- slab model of the tetragonal HfO2 (110) surface (P42/nmc, free-standing, 6 cation layers), Miller indices referred to a 3.6 × 3.6 × 5.2 Å cell, 2 HF adsorbed per 26 Å² surface cell on each side: r2SCAN+rVV10 (remark: not checked against measurements) energy of the parent bulk crystal relative to the bulk monoclinic (P21/c) phase 127.8 meV per cation
- freestanding Hf0.5Zr0.5O2 membrane with (011) faces and 12 cation layers, derived from the polar oIII polymorph (Pca2_1), clean slab, c as the polar axis, Hf layers alternating with Zr layers, sides named by the initial, as-cut polarization: r2SCAN on r2SCAN+rVV10 geometries (remark: not checked against measurements) energy of the parent bulk crystal relative to the bulk monoclinic (P21/c) phase 54.6 meV per cation
- freestanding ZrO2 membrane with (001) faces and 3 cation layers, derived from the polar oIII polymorph (Pca2_1), bare slab, polar direction along c, face labels follow the polarization of the bulk-truncated structure: r2SCAN+rVV10 (remark: not checked against measurements) energy of the parent bulk crystal relative to the bulk monoclinic (P21/c) phase 34.8 meV per cation